Computed values

calcium indium tin oxide (CaIn2SnO6) [R3, #146], -0.75% biaxial strain in the (10-10) plane by PBEsol (remark: without LO-TO splitting) -> highest zone-center phonon 600 cm-1